DFT results

* Si27C18O45H54 supercell representing low-k OSG (SiCOH) with 2 terminal methyls per 3 Si, reaction Si-CH3 + H2O → Si-OH + CH4 of one molecule with one Si-CH3 bond, at the bond with the lowest transition state found: r²SCAN+rVV10 (remark: barely checked against measurements; the glass is a bond-switching model; probably about 0.2 eV too low, to judge by coupled cluster on molecules) reaction barrier measured from the molecule's most stable state beside the bond 1.97 eV
* α-cristobalite SiO2(101) terminated by 4.9 non-geminal single silanol groups per nm², reaction O-Co(C5H5)* + H2O + H2O → O-Co(OH)* + CpH + H2O (co-reactant's ligand exchange; following O-H* + CoCp2 → O-Co(C5H5)* + CpH; the grafted Co is bonded to one O and one OH of the surface), 1.63 nm² cell: rev-vdW-DF2//r²SCAN+rVV10 (remark: r2SCAN+rVV10 missed its lab check on barriers; a spin crossing wasn't calculated; the reference surface isn't in its lowest form; the reference surface relaxed to a lower form) energy barrier measured from the adsorbed state 0.76 eV, transition state energy with respect to the isolated reactants -0.73 eV, reverse reaction barrier relative to the adsorbed product state 0.72 eV, overall energy barrier including desorption (largest rise from any state to a later one) 2.03 eV
* otherwise H-covered 4H-SiC(000-1), reaction H(g) + SiH3* → SiH2* + H2(g) (abstraction by a radical) at a surface C atom, a neighbouring C bears H, 0.98 nm² cell: r²SCAN+rVV10 (remark: this method missed its lab check on barriers; the saddle may be that of another motion) reaction barrier with respect to the adsorbed initial state 0.02 eV, ETS relative to the separated reactants -0.08 eV, reverse barrier height measured from the adsorbed product state 0.69 eV, overall energy barrier including desorption (largest rise from any state to a subsequent one) 0.05 eV
* TiN(111) capped by 1 ML O in the next-layer N positions, with one in three O bearing H, reaction O-[C5H13O2Si]* + MoO2Cl2 → O-MoO2Cl* + [C5H13O2Si]Cl at a full inhibitor layer of trimethoxy(propyl)silane (bound by Si(nPr)(OMe)3 + H* → SiC5H13O2* + CH4O; 1.8 per nm²), 1.62 nm² cell: optB88-vdW//r²SCAN+rVV10 (remark: not checked against measurements; a surface atom is drawn up, over an unknown barrier; from a constrained structure, not a true saddle; other bonds change too; the adsorbed precursor is ionized, so this holds only at about one per cell) reaction barrier from the adsorbed state 1.13 eV
* Si(111) terminated with one H per outermost Si atom, etch step (*Si)Ge(OH)3 → *Si(OH) + Ge(OH)2(g) (Ge(OH)2 leaving), 1.15 nm² cell: ωB97M-V//r²SCAN+rVV10 with a CCSD(T) cluster correction (remark: r2SCAN+rVV10 missed its lab check on barriers) Ea 1.23 eV, activation energy of the reverse reaction, measured from the adsorbed products 1.16 eV
* 2×1-reconstructed clean Ge(001), reaction C2H2(g) → C2H2* (addition to dangling bonds; one C atom bonds to each site) at the two atoms of one dimer (bare Ge and bare Ge), 2.56 nm² cell: r²SCAN+rVV10 (remark: this method missed its lab check on barriers) energy barrier measured from the adsorbed state 0.20 eV, transition state energy with respect to the isolated reactants -0.33 eV, Ea,rev 1.70 eV
* NH2/NH3-terminated AlN(0001), with NH2 on 3/4 and NH3 on 1/4 of the topmost Al atoms, reaction N-H* + HfCl4 → N-HfCl3* + HCl, 1.00 nm² cell: optB88-vdW//r²SCAN+rVV10 (remark: r2SCAN+rVV10 missed its lab check on barriers; the polar slab has an unscreened field) reaction barrier from the adsorbed state 1.01 eV, TS energy relative to separated reactants -0.53 eV
* clean Si(001)-2×1, with its top layer of As, reaction P (adatom) + As (top layer) → P (top layer) + As (adatom) (an adatom's exchange into the top layer), 2.36 nm² cell: rev-vdW-DF2//r²SCAN+rVV10 (remark: not checked against measurements) Ea 0.71 eV, Ea,rev 0.06 eV
* bare monoclinic HfO2(001), etch step CF3I(g) → CF3 (on 1 O) + I (on 2 Hf) (CF3I breaking its C-I bond), 1.06 nm² cell: rev-vdW-DF2//r²SCAN+rVV10 (remark: not checked against measurements; the surface is metastable, as it has a lower form) energy barrier from the adsorbed state 1.58 eV, TS energy relative to separated reactants 0.99 eV, reverse reaction barrier 3.56 eV, Ea,overall (largest rise from any state to a later one) 1.58 eV
* 2×1-reconstructed clean Si(001), reaction BH3(g) → BH2* + H* (dissociative adsorption; BH2 goes to the Ge atom and H to the Si atom) at neighbouring atoms of two dimers in one row (bare Si and bare Ge), 2.36 nm² cell: rev-vdW-DF2//r²SCAN+rVV10 (remark: r2SCAN+rVV10 missed its lab check on barriers; a higher saddle may lie on the way; the saddle covers only a later part of the step) energy barrier measured from the adsorbed state 1.09 eV, transition state energy with respect to the isolated reactants -0.86 eV, Ea,rev 0.32 eV
* clean ruthenium (0001) surface, reaction C6H17N2Si* + H2O → SiMe2(NMe2)2 + OH* at a full inhibitor layer of bis(dimethylamino)dimethylsilane (bound by SiMe2(NMe2)2 → SiC6H17N2* + ½ H2; 1.9 per nm²), 1.57 nm² cell: rev-vdW-DF2//r²SCAN+rVV10 (remark: r2SCAN+rVV10 missed its lab check on layers' densities and losses; the reference surface relaxed to a lower form) reaction barrier from the adsorbed state 0.84 eV, TS energy relative to separated reactants 0.51 eV, reaction energy from the separated reactants to the adsorbed products -0.09 eV, reaction energy including product desorption, relative to the separated reactants 0.56 eV, desorption energy of the gaseous by-product 0.65 eV
* Nb(110) with a terrace Cl coverage of 3.3 nm⁻², etch step *NbOCl2 + *Cl → NbOCl3(g) (the Nb is an adatom, and takes Cl from the terrace), 1.23 nm² cell: r²SCAN+rVV10 (remark: not checked against measurements; the saddle may be that of another motion) forward activation energy, relative to the initial state (IS) 0.69 eV, activation energy of the reverse reaction, measured from the adsorbed products 0.22 eV, overall barrier including desorption (largest rise from any state to a later one) 5.40 eV
* (0001) surface of fluorinated α-Al2O3, 15.3 F atoms/nm², ligand transfer F* + HI → I* + HF, which hands I to a top Al atom (originally bonded to 3 O and 3 F), 1.37 nm² cell: rev-vdW-DF2//r²SCAN+rVV10 (remark: r2SCAN+rVV10 missed its lab check on barriers; a lower path may exist) energy barrier from the adsorbed state 3.59 eV, TS energy relative to separated reactants 3.45 eV, reverse activation energy from an intermediate 1.77 eV, overall barrier including desorption (largest rise from any state to a later one) 3.59 eV
* hydroxylated (111) surface of bixbyite-type In2O3, bearing 3.4 bridging OH groups per square nanometre, reaction O-H* + Hf(NMe2)4 → O-Hf(NMe2)3* + HNMe2 (first ligand exchange), 1.78 nm² cell: r²SCAN+rVV10 (remark: this method missed its lab check on barriers; a barrierless path may exist; a lower path may exist) energy barrier measured from the adsorbed state 0.16 eV, transition state energy with respect to the isolated reactants -2.07 eV, reverse reaction barrier relative to the adsorbed product state 0.14 eV, overall energy barrier including desorption (largest rise from any state to a later one) 0.34 eV
* unmodified (-111) face of monoclinic-phase ZrO2, ligand transfer O* + Hacac → O-H* + acac*, which hands acac to a top Zr atom (originally bonded to 6 O), 1.33 nm² cell: r²SCAN+rVV10 (remark: not checked against measurements; no saddle was found; the barrier from the intact adsorbed state is unknown) forward activation energy, relative to the initial state (IS) 0.00 eV
* Al2SiO5 glass, reaction Si-O + HF → Si-F + H-O of one molecule with one Si-O bond, at one 1.63 Å bond picked as typical, with the attacked Si bonded to 4 O, and the leaving O to 2 Si at an angle of 170° to the bond: r²SCAN+rVV10 (remark: barely checked against measurements; a learned potential made the glass; other bonds change too; probably about 0.2 eV too low, to judge by coupled cluster on molecules; the search is unsure in glasses with a metal; the highest of 2 saddles; includes the molecule's move from another atom, where it may react more easily) reaction barrier measured from the molecule's most stable state beside the bond 1.33 eV